DFT results

gaseous MgF⁻, singlet, anion of: magnesium monofluoride
functional: ωB97X-D3(BJ)
Mg-F distance: 1.847 Å